Task: estimate the MACE-MPA-0 (machine-learned potential) result for a neutral missing Cu atom (VCu) (4-fold site) in CaCu2Al2 (space group I4/mmm, #139) (30-site supercell, all Δμ = 0 relative to the elemental phases).
Answer: defect formation energy 0.58 eV